lone Cu adatom on TiN(111) with O filling all the sites that the next N layer would occupy
functional: r²SCAN+rVV10
remark: an idealized termination
closest O separation at the energetically most favourable adsorption site: 2.02 angstrom
adatom z coordinate at its ground-state site, with the clean surface's topmost atom at z = 0: 1.14 angstrom
net Bader charge at the lowest-energy adsorption site: 0.80 e
absolute Hirshfeld spin moment of the adatom at its most stable site: 0.00 μ_B